At the r2SCAN+rVV10 with HSE06 band edges level, MgF2(100) (P4_2/mnm) deposited on Ge2ON2(110) (Cmc2_1) shows a hole barrier from MgF2 into Ge2ON2 of -4.03 eV and an electron barrier from Ge2ON2 into MgF2 of 1.14 eV.

At the r2SCAN+rVV10 level, the Ta(110)/anatase-type TiO2(101) interface shows a separation between the metal and substrate slabs of 1.47 Å.